{"compound": "BCT-zinc(II) oxide", "system": "point defect V_{O}[0], 32-atom cell", "experiment": "undoped ZnO (phase not stated): band gap = 3.2 eV (probably optical gap)", "method": "PBE0@PBE", "calculated maximum gap around the Fermi energy [eV]": 3.732, "calculated HOMO-LUMO gap [eV]": 3.732}